First-principles data

Compound & Symmetry & System & Method & Remark & Result \\
\hline
cubic Y2O3 & Ia-3 & Si on Y's site next to a vacancy of O, charge +3, on the Y site with 6 O at 2.25 to 2.33 Å, atom: Y with 5 O at 2.13 to 2.49 Å, 2.4 Å from the defect & PBEsol ΔSCF on r2SCAN geometries & such values missed their lab check, which had only other elements & core-level Y 3d binding-energy shift (relative to the same site in the perfect crystal) 1.17 eV; core-level Y 3d binding-energy shift (relative to the mean over Y's sites in the perfect crystal) 1.24 eV \\
HfZrO4 & Pc & fluorine-on-oxygen substitution complexed with an yttrium-on-zirconium substitution, polar orthorhombic phase, Hf and Zr in alternate (001) planes, charge 0, on the O site with 2 Zr at 2.04 to 2.16 Å and 1 Hf at 2.13 Å, atom: Y with 6 O at 2.19 to 2.34 Å and 1 F at 2.20 Å, part of the defect & PBEsol ΔSCF on r2SCAN geometries & such values missed their lab check, which had only other elements & core-level Y 3d binding-energy shift (relative to Y on Hf's site at charge -1) 0.46 eV \\